Simulation summary

According to r2SCAN+rVV10, the (1 0 -1) surface of Gd3MnI3 (P21/m, monoclinic) (outermost layer I, subsurface I and Gd) has a workfunction of 3.63 eV.
According to DFT-r2SCAN, the (100) surface of B2 NiGa (Pm-3m) (ending in half a plane of Ga over Ni) has a workfunction of 4.15 eV.
At the DFT-r2SCAN level, the (0 0 1) surface of VCoSi (Pnma, orthorhombic) (outermost layer V, subsurface Si) shows a workfunction of 3.90 eV.
According to r2SCAN+rVV10, the (1 1 0) surface of PbYb2S4 (Pnma, orthorhombic) (outermost layer half a plane of S, subsurface YbS, YbS, Pb2S2, YbS, YbS and 2 S) has a workfunction of 4.34 eV.
According to DFT-r2SCAN, the (0001) surface of chromium mononitride (CrN) (P-6m2, hexagonal) (outermost layer half a plane of N, subsurface Cr) has a workfunction of 6.00 eV.
At the DFT-r2SCAN level, the (001) surface of LaRhSn2 (Cmcm) (ending in half a plane of LaSn2 over Sn) shows a workfunction of 3.75 eV.
At the DFT-r2SCAN level, the (1 0 0) surface of Ba4Cu3Ge20 (Pm-3n, cubic) (outermost layer half a plane of Ge, subsurface 6 Ge) shows a workfunction of 4.71 eV.
At the DFT-r2SCAN level, the (0 1 1) surface of ZnMnScS4 (Imma, orthorhombic) (outermost layer half a plane of Mn, subsurface Zn) shows a workfunction of 4.93 eV.
According to DFT-r2SCAN, the (0 0 1) surface of Mo2Cr3C2 (C2/m, monoclinic) (outermost layer half a plane of Cr, subsurface Mo) has a workfunction of 4.38 eV.
At the DFT-r2SCAN level, the (1 0 0) surface of type-I clathrate elemental silicon (outermost layer 2 Si, subsurface 4 Si) shows a workfunction of 4.62 eV. In the lab, Si (Fd-3m) shows a work function of 4.91 eV (single crystal, (100) face, p-type, not well substantiated, contact potential difference).
At the DFT-r2SCAN level, the (1 0 1) surface of Sr2Ir4AlSi3 (P-4m2, tetragonal) (outermost layer half a plane of Sr, subsurface IrSi) shows a workfunction of 2.99 eV.
According to DFT-r2SCAN, the (1 0 0) surface of La2Pt4CuSi3 (P-4m2, tetragonal) (outermost layer LaPt2CuSi, subsurface LaPt2Si2) has a workfunction of 3.70 eV.
According to DFT-r2SCAN, the (1 1 0) surface of Sc2Rh5GaB2 (P4/mbm, tetragonal) (outermost layer ScRh2, subsurface B) has a workfunction of 4.32 eV.
At the DFT-r2SCAN level, the (1 1 1) surface of SmPt4In (F-43m, cubic) (outermost layer half a plane of In, subsurface Pt) shows a workfunction of 4.10 eV.
According to DFT-r2SCAN, the (1 0 0) surface of TiFe2Pt (P4/mmm, tetragonal) (outermost layer FePt, subsurface TiFe) has a workfunction of 4.47 eV.
At the DFT-r2SCAN level, the (1 0 0) surface of Ti3WB4 (Pm, monoclinic) (outermost layer B, subsurface Ti and W) shows a workfunction of 3.45 eV.